Calculated properties

Task: estimate the r2SCAN+U result for ZrCrBa2O6 (I4/mmm).
Answer: absolute value of the nuclear quadrupole coupling constant of chromium 29.1 MHz, highest NQR transition frequency for Cr 14.5 MHz, EFG Vzz (Zr) -3.87 ×10²¹ V/m², zirconium electric field gradient (EFG) asymmetry parameter 0.00, absolute value of the nuclear quadrupole coupling constant of zirconium 16.5 MHz and highest NQR transition frequency for Zr 4.94 MHz

Task: estimate the r²SCAN result for CuIrHf2 (P4/mmm).
Answer: absolute value of the nuclear quadrupole coupling constant of copper 13.8 MHz and highest NQR transition frequency for Cu 6.91 MHz

Q: What does r²SCAN give for Al5NiLa3 (P-62m)?
A: The absolute value of the nuclear quadrupole coupling constant of nickel is 12.5 MHz and the highest NQR transition frequency for Ni is 6.27 MHz.

Q: What does r²SCAN give for Mg2ZnGa (P21/m)?
A: The absolute value of the nuclear quadrupole coupling constant of gallium is 31.6 MHz and the highest NQR transition frequency for Ga is 16.0 MHz.

Task: estimate the r2SCAN+rVV10 result for Ba2Sb2Te (I4/mmm).
Answer: absolute value of the nuclear quadrupole coupling constant of antimony 670 MHz, highest NQR transition frequency for Sb 201 MHz, EFG Vzz (Te) 2.60 ×10²¹ V/m² and tellurium electric field gradient (EFG) asymmetry parameter 0.00

Task: estimate the r2SCAN+rVV10 result for C8H8BrN3O2S (P-1).
Answer: absolute value of the nuclear quadrupole coupling constant of bromine 561 MHz and highest NQR transition frequency for Br 281 MHz

Task: estimate the r²SCAN result for Ti3SrBa2O9 (Cmm2).
Answer: absolute value of the nuclear quadrupole coupling constant of strontium 7.68 MHz and highest NQR transition frequency for Sr 1.23 MHz

Q: What does r2SCAN+U give for VMnSb2O8 (Cmmm)?
A: The absolute value of the nuclear quadrupole coupling constant of vanadium is 14.2 MHz, the highest NQR transition frequency for V is 2.98 MHz, the EFG Vzz (Sb) is 8.39 ×10²¹ V/m², the antimony electric field gradient (EFG) asymmetry parameter is 0.38, the absolute value of the nuclear quadrupole coupling constant of antimony is 110 MHz and the highest NQR transition frequency for Sb is 32.2 MHz.

Task: estimate the r²SCAN result for Cd2Na2CsF7 (I4/mmm).
Answer: absolute value of the nuclear quadrupole coupling constant of sodium 1.36 MHz, highest NQR transition frequency for Na 0.680 MHz, EFG Vzz (Cd) -1.76 ×10²¹ V/m² and cadmium electric field gradient (EFG) asymmetry parameter 0.00

Q: What does r²SCAN give for In4Mg2CaBa (R-3m)?
A: The absolute value of the nuclear quadrupole coupling constant of calcium is 0.933 MHz, the highest NQR transition frequency for Ca is 0.200 MHz, the EFG Vzz (Mg) is 1.50 ×10²¹ V/m², the magnesium electric field gradient (EFG) asymmetry parameter is 0.00, the absolute value of the nuclear quadrupole coupling constant of magnesium is 7.21 MHz and the highest NQR transition frequency for Mg is 2.16 MHz.

Q: What does r²SCAN give for AlZnNi4Zr2 (P-3m1)?
A: The absolute value of the nuclear quadrupole coupling constant of zinc is 20.6 MHz, the highest NQR transition frequency for Zn is 6.19 MHz, the EFG Vzz (Al) is 3.67 ×10²¹ V/m², the aluminum electric field gradient (EFG) asymmetry parameter is 0.00, the absolute value of the nuclear quadrupole coupling constant of aluminum is 13.0 MHz and the highest NQR transition frequency for Al is 3.90 MHz.

Q: What does r²SCAN give for CaNi3ZnC (P6/mmm)?
A: The absolute value of the nuclear quadrupole coupling constant of zinc is 19.8 MHz, the highest NQR transition frequency for Zn is 5.95 MHz, the EFG Vzz (C) is 0.51 ×10²¹ V/m² and the carbon electric field gradient (EFG) asymmetry parameter is 0.00.

Task: estimate the r²SCAN result for NiCoSi (Pnma).
Answer: absolute value of the nuclear quadrupole coupling constant of nickel 5.06 MHz, highest NQR transition frequency for Ni 2.82 MHz, EFG Vzz (Si) -4.30 ×10²¹ V/m² and silicon electric field gradient (EFG) asymmetry parameter 0.87

Q: What does r²SCAN give for BaZn2V2O8 (P-3)?
A: The absolute value of the nuclear quadrupole coupling constant of zinc is 4.63 MHz, the highest NQR transition frequency for Zn is 1.39 MHz, the EFG Vzz (V) is -1.44 ×10²¹ V/m², the vanadium electric field gradient (EFG) asymmetry parameter is 0.00, the absolute value of the nuclear quadrupole coupling constant of vanadium is 1.80 MHz and the highest NQR transition frequency for V is 0.387 MHz.

Q: What does r²SCAN give for Mg3Sr2Ba2 (R-3m)?
A: The absolute value of the nuclear quadrupole coupling constant of strontium is 23.4 MHz and the highest NQR transition frequency for Sr is 3.90 MHz.

Task: estimate the r2SCAN+rVV10 result for Bi2GaKRb2 (Ibam).
Answer: absolute value of the nuclear quadrupole coupling constant of potassium 3.27 MHz, highest NQR transition frequency for K 1.81 MHz, EFG Vzz (Ga) 0.40 ×10²¹ V/m², gallium electric field gradient (EFG) asymmetry parameter 0.12, absolute value of the nuclear quadrupole coupling constant of gallium 1.67 MHz and highest NQR transition frequency for Ga 0.839 MHz